Calculated properties

Q: What does r2SCAN give for CaNiCu3Al (Amm2)?
A: The formation energy is -0.2 eV atom⁻¹.

Task: estimate the r2SCAN+rVV10 result for B2 ScCd (Pm-3m).
Answer: formation energy -0.3 eV atom⁻¹

Task: estimate the r2SCAN result for LiTiNi2 (Fm-3m).
Answer: formation energy -0.2 eV atom⁻¹

Task: estimate the HSE06 result for SiSeS (Ima2).
Answer: formation energy -0.6 eV atom⁻¹